DFT results

Calculations on tetragonal CdZnSi2P4 in I-42m with r2SCAN yield a net magnetic moment μ of 0.00 μB per atom. With r2SCAN, we obtain for FeSi-type PtGa a mean atomic volume of 14.9 Å3/atom. Calculations on Ag2ZnSiS4 in I-4 with r2SCAN yield a lattice thermal conductivity along the most conductive direction at room temperature (BTE, r2SCAN) of 0.82 W/(m K). Calculations on monoclinic Ca2AgO3 in C2/m with r2SCAN yield a net magnetic moment μ of 0.00 μB per atom. With r2SCAN, we obtain for Hg3(AsO4)2 in P21/c a net magnetic moment μ of 0.00 μB per atom. With Boltzmann equation in r2SCAN+U, we obtain for monoclinic Mg4VO5 in C2/m (temperature: 300) a mean relative phonon linewidth at room temperature (r2SCAN+U) of 0.7 % and a proportion of κ_lat carried by intermode tunnelling at room temperature calculated with r2SCAN+U of 1.82 %. With G0W0@HSE06 (with r2SCAN's spin-orbit coupling added), we obtain for trigonal PbSn3O8 in P3_221 (start: HSE06) a smallest direct quasiparticle gap from G0W0 on top of HSE06, including SOC of 3.59 eV and an excess of the smallest direct quasiparticle bandgap over the fundamental one in one-shot GW from HSE06, with spin–orbit interaction of 0.00 eV. Calculations on Mg3ZnS4 in P-43m with DD-r2SCANH with spin-orbit coupling yield a calculated band gap of 5.10 eV. Calculations on tetragonal TiTaMo in I4mm with r2SCAN yield a mass density of 10.75 g/cm3, a formation energy ΔEcp relative to the most competing phases of 65 meV atom⁻¹, an E_coh of 6.16 eV per atom and a density of states at the Fermi level of 1.36 per eV per atom. With r2SCAN+rVV10, we obtain for Pb3O2Se in Cmcm a formation energy per atom of -1.01 eV per atom. Calculations on orthorhombic Ir2HfSi in Pnma with r2SCAN, from the optical spectrum yield a Drude plasma energy ħω_p of 2.81 eV. With r2SCAN, we obtain for cubic Pu6Tl2C in Fm-3m a bulk elastic modulus of 61 GPa. With r2SCAN, we obtain for the (0001) hexagonal Ni2Ga surface in P6_3/mmc (spin-unpolarized) a surface energy σ of 1.82 J/m^2. With r2SCAN, we obtain for fluoborite (Mg3(BO3)F3) a formation energy per atom of -3.36 eV per atom. With r2SCAN+rVV10, with independent particles, we obtain for orthorhombic Ba4Au3Ga in Pmm2 a k_film(193 nm) of 1.37 and a film RI at 193 nm of 0.93. With r2SCAN, we obtain for Er3Cu2Ga3 in Cmcm a mean atomic volume of 19.3 Å3/atom. Calculations on cubic Ti3Zn2O in P4_132 with r2SCAN yield a r2SCAN full-QHA average linear CTE at room temperature of 10.6 ppm/K and a percentage of the positive CTE contribution offset by negative-Grüneisen modes at room temperature (r2SCAN) of 0.00 %. With r2SCAN+rVV10, we obtain for Sc6Bi5Te in C2/m an elastic shear modulus of 39 GPa and an elastic modulus of 99 GPa. With HSE06 with spin-orbit coupling where it matters, over all directions, we obtain for tetragonal Cu2BeGeTe4 in I-4 a me* of 0.25 m_e. With r2SCAN, we obtain for the (130) surface of Mg2Co5B4 in Pbam an electron work function of 4.44 eV. With r2SCAN, we obtain for Ba3Pt4In4 in Immm a bulk elastic modulus of 71 GPa. With r2SCAN, of the electrons alone, at long wavelengths, we obtain for chalcopyrite ZGP in I-42d a Δn of 0.037 and a refractive index (RI) of 3.249. When ZnGeP2 (I-42d) is measured, the size of the birefringence is 0.04 (chalcopyrite, approximate) and the refractive index is 3.14 (at 2300 nm). With r2SCAN, we obtain for the (310) surface of Mo4FeB3 in I4/mcm an electron work function of 4.38 eV. Calculations on tetragonal CrTiTaO6 in P4_2nm with r2SCAN yield a bulk elastic modulus of 234 GPa. Calculations on orthorhombic TiSnO4 in Cmmm (gap: HSE06, wavelength: 589, thickness: 500) with an independent-particle absorption spectrum (r2SCAN, shifted to HSE06's gap) yield a calculated optical absorption edge minus bandgap of 0.71 eV, a n at 589 nm of 2.22 and a birefringence Δn at 589 nm of 0.209. Calculations on the (121) tetragonal MgCdSn2P4 surface in I-4 with r2SCAN yield a surface energy σ of 0.83 J/m^2. With HSE06, we obtain for tetragonal BeCdSn2Sb4 in I-42m a calculated minimum direct energy gap of 0.37 eV. Calculations on trigonal CaNi2F6 in P-31m with r2SCAN+U (remark: the magnetic order is undecided) yield a net magnetic moment μ of 0.44 μB per atom. Calculations on orthorhombic AlTi2O5 in Cmcm with HSE06 yield a calculated minimum direct energy gap of 0.54 eV. Calculations on the (10-10) hexagonal LuAuS2 surface in P6_3/mmc with r2SCAN yield a surface energy σ of 0.51 J/m^2. Calculations on Cu6CrO8Br in Fm-3m (element: O, hole: whole) with r2SCAN+U, with a whole hole yield a r²SCAN+U photoabsorption cross section σ at the first maximum of the oxygen K edge of 0.815 Mb. With PBEsol, we obtain for cubic Ti6SnSb in Pm-3 (wavelength: 633, thickness: 10) a spectrally averaged (400–700 nm) volume-normalised absorption of a small nanosphere in water of 16.9 μm² per μm³, a spectrally averaged (700–1350 nm) volume-normalised absorption of a small nanosphere in water of 5.1 μm² per μm³ and a ⟨ε2^inter⟩ (λ = 800–2500 nm) of 39.9.